[r²SCAN] Hf4CuZn (P4/mcc, no. 124), (101) slab, 7.9 Å film: work function Φ = 3.81 eV